Compound, System, Method, Remark, Length of the breaking C-C bond at the TS [angstrom], "ν_imag of the transition state (magnitude, slab frozen) [cm^-1]", net adsorbate charge at the transition state from Bader analysis [e], ZPE difference between transition state and initial state [eV]
the reaction CCHCO* → CHC* + CO* on Ir(211), -, rev-vdW-DF2, -, 1.74, 425, -0.58, -0.06
the reaction CH3C(C)CH* → CH3CCH* + C* on Al/Sc-terminated Al3Sc(111), -, rev-vdW-DF2, -, 2.02, 258, -4.14, -0.05
the reaction CHC* → CH* + C* on Pt(111), -, rev-vdW-DF2, -, 1.52, 175, -0.39, -0.01
"loss of a C atom from CCC* to the Al-terminated RuAl(100) surface, leaving C2* + C*", -, rev-vdW-DF2, -, 1.97, 372, -3.58, -0.08
the reaction CH3C(O)CCHC(CCH)CH(C)CH2* → CH2CH(C)C(CCH)CHC* + CH3CO* on Ru(10-15), -, rev-vdW-DF2, -, 1.86, 373, -1.99, -0.05
elementary step CCCC* → 2C2* on silicon-terminated PtSi(011) (indexed with b < a < c), -, rev-vdW-DF2, -, 2.15, 326, -2.45, -0.09
"CH₃NCCH₂* → CH₃NC* + CH₂* on Si-terminated RhSi(011) (MnP type, lattice parameters b < a < c)", -, rev-vdW-DF2, -, 2.01, 342, -1.26, -0.08
breakdown of CCHC(O)CHCC already adsorbed on rhodium (211) into CCHC(O)CHC* and adsorbed C, -, rev-vdW-DF2, -, 1.96, 536, -1.10, -0.06
elementary step CHCCHCCH* + * → CHCCH* + CHC* on Mo(110), -, rev-vdW-DF2, "the barrier may be too low, as DFT didn't follow the whole path", 2.08, 47, -2.67, -0.09
surface reaction CH₂CC(C)CHCHC_ads → CH₂CCCHCHC_ads + C_ads at the Ni/Si-terminated (111) surface of NiSi, -, rev-vdW-DF2, -, 2.27, 222, -4.53, -0.07
the reaction CHCC* → CH* + C2* on Si-terminated IrSi(011) (axes b < a < c), -, rev-vdW-DF2, -, 1.96, 414, -1.82, -0.04
breakup of surface-bound CH₂C into adsorbed CH₂ and a C adatom on the ruthenium/silicon-terminated (110) face of RuSi with the CsCl crystal structure, -, rev-vdW-DF2, -, 2.05, 320, -1.73, -0.08
the reaction C2H4* → 2 CH2* on Si-terminated hexagonal MoSi2(10-11), -, rev-vdW-DF2, a much lower path may exist, 2.05, 430, -1.39, -0.08
dissociation of adsorbed C2 into 2 C adatoms on Al/Ni-terminated NiAl(110), -, rev-vdW-DF2, a much lower path may exist, 2.00, 55, -3.01, -0.06
reaction acac* → CH3C(CH)O* + CH3CO* on Cu(111), acac: acetylacetonate, rev-vdW-DF2, -, 2.19, 210, -0.92, -0.08
surface reaction CCN_ads → CN_ads + C_ads at the Co/Si-terminated (100) surface of CoSi, -, rev-vdW-DF2, -, 1.94, 436, -2.03, -0.08
elementary step CH₃C(C)(CH₂)NH₂* + * → CH₃C(C)NH₂* + CH₂* on Co(0001), -, rev-vdW-DF2, -, 2.03, 276, -0.88, -0.07
the reaction CHCHC* → CHC* + CH* on Ni(111), -, rev-vdW-DF2, -, 2.00, 186, -0.92, -0.07
fragmentation of surface-bound CCN into surface-bound CN and a carbon adatom on the nickel-terminated (100) face of delta-Ni₂Si (axes chosen so that b < a < c), -, rev-vdW-DF2, -, 1.88, 397, -1.47, -0.07
splitting of surface-bound C₂H₂ into 2 surface-bound CH fragments on aluminum-terminated Al₃Ti(110), -, rev-vdW-DF2, -, 2.08, 299, -3.06, -0.09
surface reaction CHC_ads → CH_ads + C_ads at the N/Ti-terminated (100) surface of TiN, -, rev-vdW-DF2, -, 2.33, 201, -0.09, -0.03
"CCCCC(a) → CCC(a) + C2(a) at the Si-terminated WSi₂(112) surface, tetragonal polymorph", -, rev-vdW-DF2, -, 2.35, 271, -5.30, -0.10
the reaction chain-C6* → CCCC* + C2* on Al-terminated Al3Ta(110), chain-C6: a chain of bare carbon atoms, rev-vdW-DF2, -, 2.14, 299, -6.68, -0.02
the reaction CH2C* → CH2* + C* on Al-terminated θ-CuAl2(001), -, rev-vdW-DF2, -, 2.33, 312, -3.10, -0.08